First-principles data

Formula, Case, Theory, Remark, "Bottleneck energy of the easiest permeation path through the glass, relative to the permeant in vacuum [eV]", "Percolation barrier for diffusion through the glass, measured from the deepest site [eV]"
low-density a-SiO2, "one HF molecule, at one supercell's bottleneck, ringed by 13 Si and 13 O atoms and centred 2.92 Å from the nearest atom of the empty host, with a closest H–O contact of 2.60 Å", r²SCAN on r²SCAN+rVV10 geometries, not checked against measurements; the glass is a bond-switching model; a lower path may be missing, -0.13, 0.25